According to r²SCAN, CuMgP2O7 [P-1, triclinic] has an electron effective mass at 7° from the normal to the ac plane of 13 m_e.

According to r2SCAN+rVV10, Rb4Ca3Cl10 [I4/mmm, tetragonal] has a m_n* parallel to the (001) plane of 0.45 m_e and a m_e* along c of 0.52 m_e.

At the r2SCAN+rVV10 level, CePmO2I2 [P4mm, tetragonal] shows a m_n* parallel to the (001) plane of 1.6 m_e.

According to r2SCAN+rVV10, Rb2TbTmTe4 [P2/m] has an electron effective mass along [010] of 0.42 m_e, an effective mass of electrons at an angle of 3° to the crystallographic a axis of 0.45 m_e and an effective electron mass at 3° to the ab-plane normal of 0.74 m_e.

At the r2SCAN+rVV10 level, Na2NpGeTe4 [P2/m] shows an electron effective mass along [010] of 4.0 m_e, a m_e* at 7° from [10−1] of 13 m_e and a m_e* at 7° from [101] of 37 m_e.

According to r2SCAN+rVV10, C11H18N6 [P-1] has an effective mass of electrons at an angle of 20° to the crystallographic a axis of 3.4 m_e, a m_e* at 15° from [1−10] of 3.5 m_e and an effective electron mass at 16° to the ab-plane normal of 7.1 m_e.

According to r2SCAN+rVV10, Rb2ZrIBr5 [I4mm, tetragonal] has a m_n* parallel to the (001) plane of 2.3 m_e and a m_e* along c of 1.1 m_e.

According to r2SCAN+rVV10, LiBiGe3Te5 [R3m, rhombohedral] has a m_n* parallel to the (001) plane of 0.29 m_e and a m_e* along c of 1.5 m_e.

According to r2SCAN+rVV10, CsTl2SrCl5 [Immm, orthorhombic] has an electron effective mass along [100] of 1.3 m_e, a m_e* along c of 1.9 m_e and an electron effective mass along [010] of 6.0 m_e.

At the r²SCAN level, InTa3(PO4)6 [Pc, monoclinic] shows an effective electron mass at 11° to the ab-plane normal of 3.6 m_e, an effective mass of electrons at an angle of 11° to the crystallographic a axis of 7.8 m_e and an electron effective mass along [010] of 9.1 m_e.

At the r²SCAN level, LaVO2(IO3)4·H2O [P2_1, monoclinic] shows an electron effective mass along [010] of 7.4 m_e and a m_e* at 10° from [101] of 19 m_e.

According to r2SCAN+rVV10, Pb4AtBr7 [P3m1] has a m_n* parallel to the (001) plane of 0.35 m_e.

According to r²SCAN, Ca2ZnIrO6 [C2/m, monoclinic] has a m_e* at 22° from [101] of 1.8 m_e, an electron effective mass along [010] of 3.4 m_e and a m_e* at 13° from [10−1] of 3.4 m_e.

According to r2SCAN+rVV10, Fr2Mg2S3 [C2/m] has an effective electron mass at 11° to the a* axis of 0.26 m_e, an electron effective mass along [010] of 0.27 m_e and an effective mass of electrons at an angle of 11° to the crystallographic c axis of 0.32 m_e.

At the r²SCAN level, Cs3AcTa2O8 [P-3m1] shows a m_n* parallel to the (001) plane of 0.44 m_e and a m_e* along c of 0.51 m_e.

According to r²SCAN, ScAsS [Pnma, orthorhombic] has a m_e* along c of 0.25 m_e, an electron effective mass along [010] of 0.43 m_e and an electron effective mass along [100] of 0.44 m_e.

According to r2SCAN+U, Cr3(PO4)2 [P2_1/c, monoclinic] has a m_e* (⊥ ab) of 5.2 m_e and an electron effective mass along [010] of 47 m_e.

According to r2SCAN+rVV10, Tl2HgBr4 [C2/m, monoclinic] has an effective electron mass at 19° to the ab-plane normal of 0.41 m_e, an electron effective mass along [010] of 0.67 m_e and an effective mass of electrons at an angle of 19° to the crystallographic a axis of 2.5 m_e.

According to r²SCAN, K2CdP2O6 [C2/m, monoclinic] has an effective mass of electrons at an angle of 4° to the crystallographic c axis of 0.40 m_e, an electron effective mass along [010] of 0.52 m_e and an effective electron mass at 4° to the a* axis of 1.7 m_e.

According to r2SCAN+rVV10, LaMg3Bi3 [R-3, rhombohedral] has a m_n* parallel to the (001) plane of 0.39 m_e and a m_e* along c of 8.2 m_e.

At the r2SCAN+rVV10 level, SOF2 [P2_1/c, monoclinic] shows an effective mass of electrons at an angle of 5° to the crystallographic a axis of 4.8 m_e, an electron effective mass along [010] of 5.5 m_e and an effective electron mass at 5° to the ab-plane normal of 27 m_e.

At the r²SCAN level, Mg2(PO4)Cl [Pna2_1, orthorhombic] shows an electron effective mass along [010] of 0.43 m_e, a m_e* along c of 0.43 m_e and an electron effective mass along [100] of 0.45 m_e.

According to r2SCAN+U+rVV10, CsFeSbCl6 [C2, monoclinic] has an effective mass of electrons at an angle of 3° to the crystallographic a axis of 9.2 m_e.

At the r2SCAN+rVV10 level, Cs2NbSBr5 [I4mm, tetragonal] shows a m_n* parallel to the (001) plane of 1.2 m_e and a m_e* along c of 17 m_e.

According to r²SCAN, Na2GaRhO4 [P2/m, monoclinic] has an electron effective mass along [100] of 0.51 m_e, an electron effective mass along [010] of 1.0 m_e and a m_e* (⊥ ab) of 1.4 m_e.

At the r²SCAN level, AgAl11O17 [Ama2] shows a m_e* along c of 0.68 m_e, an electron effective mass along [010] of 0.73 m_e and an electron effective mass along [100] of 0.82 m_e.

At the r²SCAN level, PbPuV2O8 [C2/m, monoclinic] shows an effective mass of electrons at an angle of 2° to the crystallographic a axis of 32 m_e and an electron effective mass along [010] of 39 m_e.

According to r2SCAN+rVV10, Cs2CuPuI6 [C2/m, monoclinic] has an electron effective mass along [010] of 12 m_e and a m_e* along c of 13 m_e.

At the r2SCAN+rVV10 level, Na2SrThS4 [P2/m, monoclinic] shows a m_e* at 2° from [101] of 0.65 m_e, an electron effective mass along [010] of 0.67 m_e and an electron effective mass along [10−1] of 2.8 m_e.

At the r2SCAN+rVV10 level, KAsS3 [P21] shows an effective mass of electrons at an angle of 10° to the crystallographic a axis of 0.58 m_e, an electron effective mass along [010] of 0.62 m_e and an effective electron mass at 10° to the ab-plane normal of 0.99 m_e.

At the r2SCAN+rVV10 level, RbOsCl6 [R-3m, rhombohedral] shows a m_n* parallel to the (001) plane of 30 m_e and a m_e* along c of 28 m_e.

At the r2SCAN+U level, Sr2YNi2AlO7 [Ima2, orthorhombic] shows a m_e* along c of 1.3 m_e, an electron effective mass along [010] of 1.3 m_e and an electron effective mass along [100] of 1.3 m_e.